We ran r2SCAN on NaLaOsN4 [P21] and found that its magnetic moment is 0.00 μB per atom.
When wilkmanite (trinickel tetraselenide) [No. 12] is calculated with r2SCAN+rVV10, the magnetic moment is 0.06 μB per atom.